Calculated properties

compound & symmetry & theory & result \\
\hline
ScMgPdIn & F-43m & r²SCAN & Im ε$_{inter}$ at ħω = 3 eV 11; Im ε$_{inter}$ at ħω = 5 eV 11 \\
Sr$_4$VMoO$_8$ & C2/m, #12 & r2SCAN+U & first-neighbor distance r(Mo–O) 1.89 Å; first-neighbor distance r(V–O) 1.94 Å; first-neighbor distance r(Sr–O) 2.45 Å \\
CaCO$_3$·H$_2$O & P3$_1$, #144 & r2SCAN+rVV10 & theoretical minimum direct energy gap 6.10 eV \\
Sc$_2$MgAu$_4$Ga & R-3m, #166 & r²SCAN & unscreened plasma frequency 4.60 eV; root-mean-square Fermi velocity 6.04 ×10⁵ m/s; ρ$_0$ × λ 15.5 ×10⁻¹⁶ Ω m²; lowest free-carrier plasma energy 4.45 eV; ω$_p$,max 4.67 eV; product of resistivity and electron mean free path along the most favourable axis 15.1 ×10⁻¹⁶ Ω m² \\
Sc$_4$NiIr$_2$Zn & R-3m, #166 & r²SCAN & E$_f$ -0.80 eV/atom \\
La$_4$PtSe$_2$S & P2/m, #10 & r2SCAN+rVV10 & La 5d projected DOS at the Fermi level (states/eV per La atom) 0.85; La 4f projected DOS at the Fermi level (states/eV per La atom) 0.098; Pt 5d projected DOS at the Fermi level (states/eV per Pt atom) 0.092; Se 4p projected DOS at the Fermi level (states/eV per Se atom) 0.077; S 3p projected DOS at the Fermi level (states/eV per S atom) 0.040 \\
Cs2ScU3O12 & R-3m & r²SCAN & width of the hyperbolic region 0.09 eV; mean interband ε″ (800–2500 nm) 0.67 \\
HfTi3C2S2 & P3m1 & r²SCAN & E$_f$ -1.43 eV/atom \\